Calculated properties

r2SCAN run on PtRhFeNb (space group Pmmm) finished: electric field gradient Vzz at Pt = 6.29 ×10²¹ V/m², asymmetry parameter of the electric field gradient at Pt = 0.21
r2SCAN run on IrLaSb (space group Pnma) finished: magnitude of the Ir quadrupole coupling constant = 199 MHz, max. NQR freq. (Ir) = 105 MHz
r2SCAN+rVV10 run on AlGaSbAs (space group R3m) finished: Ga RMS displacement per axis at 0 K = 0.045 Å, Al RMS displacement per axis at 0 K = 0.053 Å, Sb RMS displacement per axis at 0 K = 0.040 Å, As RMS displacement per axis at 0 K = 0.042 Å
r2SCAN run on Cu2Pt3La (space group P6/mmm) finished: electric field gradient Vzz at Pt = -29.5 ×10²¹ V/m², asymmetry parameter of the electric field gradient at Pt = 0.40